We ran r2SCAN+rVV10 on ReF6 adsorbed on the clean Cu(111) surface (coverage 1.14 × 10¹⁴ cm⁻², molecular state) and found that its shortest adsorbate–surface F–Cu distance is 2.04 angstrom and its largest change in Re–F bond distance upon adsorption is 0.141 angstrom.